Calculated properties

compound & space group & case & experiment & method & remark & result \\
\hline
TiSnO4 & P6_3mc, #186 & - & - & DFT-HSE06 & doubtful: it includes the strain energy of another functional's geometry & ΔH_mix relative to TiO2 (P63/mmc) and SnO2 (P63/mmc) -30.19 meV atom⁻¹ \\
Ta3Pb3SeS5 & P31m & - & - & PET-OMat-S (machine-learned potential) & - & B0 62 GPa \\
InAlP2 & P-4m2 & Ge substituting for P, 6.25% Ge & - & DFT-PBE & - & lattice parameter a 4.049 angstrom; cell length c 5.765 angstrom; mean distance between the dopant and its 4 nearest neighbours 2.539 angstrom; atomic volume change ΔΩ/Ω0 0.959 % \\
tetragonal WO3(100) slab & P4/ncc, #130 & 13.4 Å thick film & bulk WO3 (P21/c): smallest direct gap = 3.5 eV (direct optical gap, photoelectrochemical) & DFT-PBE & - & calculated direct band gap 1.062 eV \\
ordered InAs0.8Sb0.2(100) slab & I-4m2, #119 & 6.6 Å thick film & - & DFT-PBEsol & - & avg. NN distance rNN 2.658 angstrom; height difference between the highest and lowest nuclei in the film 5.177 angstrom; minimum nearest-neighbour distance 2.631 angstrom \\
TaAsP & C2/m, #12 & - & - & DFT-PBEsol & doubtful: it includes the strain energy of another functional's geometry & E_form -0.63 eV/atom \\
NbCo3 & P6_3/mmc, #194 & - & - & DFT-PBE & - & average volume per atom 12.0 Å^3/atom \\
SrSi2 & P4_132, #213 & Ga_Si, 1-in-16 replacement & - & DFT-PBEsol & doubtful & substitution energy E_sub -0.11 eV \\
Sn2ZnO3 & P21/m & sheet, 1 layer & - & PBE+D3 & doubtful: it includes the strain energy of another functional's geometry & E_form -1.07 eV/atom \\
Hf2TiC3 & Immm & (001) surface, 19.1 Å film & - & DFT-PBEsol & - & avg. NN distance rNN 2.203 angstrom; height difference between the highest and lowest nuclei in the film 17.31 angstrom; minimum nearest-neighbour distance 2.133 angstrom \\
TaN & - & film with its surfaces parallel to the (10-10) planes, ~8 Å thick, outermost Ta replaced by Ru & - & DFT-PBEsol & - & workfunction 4.71 eV \\
PbZnSSe(10-10) slab & P6_3mc, #186 & 10.2 Å thick film & - & DFT-PBE & - & EA 3.98 eV \\